First-principles data

We ran HSE06 on the (11-20) surface of Ni2Au3CuSn6 in P-31m (3.6 Å film) (remark: doubtful: it includes the strain energy of another functional's geometry) and found that its surface energy γ is 0.74 J/m2. When the (100) surface plane of tetragonal ScCoFeGe<sub>2</sub> in I-4m2 (3.9 Å thick layer) is calculated with HSE06 (remark: doubtful: it includes the strain energy of another functional's geometry), the surface energy γ is 0.91 J/m2. When the (0001) surface plane of hexagonal WNi<sub>3</sub> in P6<sub>3</sub>/mmc (8.4 Å thick layer) is calculated with MS-B86bl (remark: doubtful: it includes the strain energy of another functional's geometry), the surface energy γ is 2.40 J/m2. We ran r2SCAN on the (100) surface plane of orthorhombic Pd<sub>3</sub>In<sub>2</sub>As in Cmc2<sub>1</sub> (5.8 Å thick layer) (remark: doubtful: it includes the strain energy of another functional's geometry) and found that its surface energy γ is 1.00 J/m2. When the (001) surface plane of orthorhombic NaP (sodium monophosphide) in P2<sub>1</sub>2<sub>1</sub>2<sub>1</sub> (10.0 Å thick layer) is calculated with HSE06, the surface energy γ is 0.31 J/m2. When the (010) surface plane of orthorhombic Al<sub>2</sub>SSe<sub>2</sub> in Imm2 (11.3 Å thick layer) is calculated with PET-OMAD-S+D3(BJ) (machine-learned potential), the surface energy γ is 0.92 J/m2. When the (110) surface plane of orthorhombic YWC<sub>2</sub> in Pnma (4.3 Å thick layer) is calculated with HSE12s+SOC (remark: doubtful: it includes the strain energy of another functional's geometry), the surface energy γ is 2.21 J/m2. When the (010) surface of InAl4As3Sb2 in Imm2 (6.3 Å film) is calculated with PBEsol, the surface energy γ is 0.71 J/m2. We ran PBEsol on the (100) surface plane of orthorhombic WTiO<sub>4</sub> in P2<sub>1</sub>2<sub>1</sub>2 (9.3 Å thick layer) and found that its surface energy γ is 1.27 J/m2. When the (010) surface plane of monoclinic Rb<sub>2</sub>ZrCl<sub>4</sub>Br<sub>2</sub> in C2/m (10.9 Å thick layer) is calculated with rev-vdW-DF2 (remark: doubtful: it includes the strain energy of another functional's geometry), the surface energy γ is 0.15 J/m2. We ran PBEsol on the (11-20) surface of Sc4Ag2ZnGa in R-3m (7.1 Å film) and found that its surface energy γ is 1.36 J/m2. When the (100) surface plane of tetragonal SrAg<sub>4</sub> in I4/mmm (4.3 Å thick layer) is calculated with PET-OMAD-S (machine-learned potential), the surface energy γ is 0.78 J/m2.